With optB88-vdW, we obtain for ordered Cd0.2Hg0.8Se0.2S0.4Te0.4 (Cm, No. 8) a volume per atom of 31.1 Å3/atom.

With HSE06, we obtain for In2ZnCu2Se3S2 (Cm, No. 8) an effective mass of electrons of 0.12 mₑ.

With PET-OMAD-S+D3(BJ) (machine-learned potential), we obtain for BiMgNa (F-43m, No. 216) an isotropic aggregate VP of 3.245 km/s, a shear sound speed (polycrystalline) of 1.840 km/s and a Debye temperature (elastic) of 201.3 K.

With rVV10, we obtain for TaTi2S5Se (P3m1, No. 156) (at p = 6 GPa) a D(E) averaged from about 0.2 eV below to about 0.2 eV above EF of 0.349 states/eV per atom.

Calculations on ZrWSn2S8 (C2/m) with PBEsol yield a bulk modulus B of 34 GPa.

Calculations on RhMoZrHf (P4mm, No. 99) (at p = 6 GPa) with r2SCAN yield a relative volume change of -3.210 %.

Calculations on AlCu (Pmmn, No. 59) with PET-OMAD-S (machine-learned potential) yield a Debye temperature (elastic) of 426.6 K.

Calculations on NaCa2PO (P4/mmm) with HSE06 yield a theoretical Eg of 1.84 eV.

With r2SCAN+D3(BJ), we obtain for ordered InP0.25As0.75 (Pmm2, No. 25) a volume per atom of 27.4 Å3/atom.

Calculations on InBiO3 (Pna21, No. 33) (under biaxial strain of +1.5% in the (010) plane, other dimensions fixed) with HSE06 (remark: without LO-TO splitting) yield an ω_max(Γ) of 591 cm⁻¹.

Calculations on YAg2Ga2 (I4/mmm) with rev-vdW-DF2 yield a ΔHf of -0.36 eV atom⁻¹.

With BEEF-vdW, we obtain for ZnH2CdO2Cl2 (P3m1) a ΔHf of -1.14 eV atom⁻¹.

Calculations on ZrPtNiGa (P-6m2) with r2SCAN+SOC yield a theoretical Eg of 0.00 eV.

With r2SCAN+rVV10, we obtain for ordered Pb2HgSe2Te0.5S0.5 (Cm, No. 8) a ΔHf of -0.36 eV atom⁻¹.

With Tersoff (force field), we obtain for GeSi5 (Imm2) (+2% uniaxial strain along [001]) a ΔE vs. the undeformed cell of 2.457 meV per atom and a uniaxial tensile stress (negative in compression) of 1.944 GPa.

Calculations on TaNbAsSb (Imm2) with HSE06 yield a volume per atom of 19.1 Å3/atom.

Calculations on monoclinic Cu2GeS3 (Cc) (-0.75% biaxial strain in the (001) plane) with r2SCAN (remark: without LO-TO splitting) yield an ω_max(Γ) of 404 cm⁻¹.

With PET-OMAD-S (machine-learned potential), we obtain for InCuPtHf (F-43m, No. 216) a volume per atom of 16.7 Å3/atom.

With SCAN, we obtain for InAuTi (F-43m, No. 216) a theoretical minimum direct energy gap of 1.170 eV.

With HSE06, we obtain for Al4N3As (Pmm2, No. 25) a volume per atom of 12.6 Å3/atom.

With vdW-DF, we obtain for Cs2SnHgBr6 (R-3) (+2.4% biaxial strain in the (0001) plane) a ΔE vs. the undeformed cell of 4.600 meV per atom and an average in-plane stress (σxx + σyy)/2 (tensile > 0) of 0.794 GPa.

Calculations on RuIrSi2 (Pmn21, No. 31) with r2SCAN yield a D(E) averaged from about 0.2 eV below to about 0.2 eV above EF of 0.260 states/eV per atom.

With EAM (force field), we obtain for Al2NiMo (Fm-3m, No. 225) (+3% (001) biaxial strain) a volume per atom of 15.1 Å3/atom.

With MACE-MPA-0+D3(BJ) (machine-learned potential), we obtain for GeCu2O4 (C2/c, No. 15) (+2.4% strain along the [100] axis, no transverse cell relaxation) a ΔE vs. the undeformed cell of 4.991 meV per atom and a uniaxial tensile stress (negative in compression) of 5.967 GPa.

Calculations on BiBa4AsO8 (Cmmm, No. 65) with BEEF-vdW yield a volume per atom of 17.4 Å3/atom.

With r2SCAN, we obtain for double perovskite TaLa2NaO6 (-2.4% (010) biaxial strain) a lattice parameter a of 5.555 Å, a unit-cell parameter b of 6.112 Å, a c lattice constant of 9.646 Å, a mass density of 7.093 g/cm³, an avg. NN distance rNN of 2.085 Å and a shortest Na nearest-neighbour distance of 2.245 Å.

With PBEsol, we obtain for Zn2Si2P2SbAs (P1) (remark: doubtful) a low-frequency dielectric constant of 14.7.

Calculations on ordered InP0.6As0.4 (R3m, No. 160) with GFN1-xTB (tight binding) yield a volume per atom of 27.1 Å3/atom.

Calculations on ordered Mg2NCl0.5I0.5 (R-3m, No. 166) with PET-OMat-S (machine-learned potential) yield a volume per atom of 16.1 Å3/atom.

Calculations on InGaBAlSb4 (Pm, No. 6) with r2SCAN yield a ΔHf of 0.05 eV atom⁻¹.

Calculations on BiCrF6 (R-3) with r2SCAN yield a theoretical Eg of 2.94 eV.

With PBEsol, we obtain for MoNiF6 (R-3, No. 148) a bulk modulus B of 32 GPa.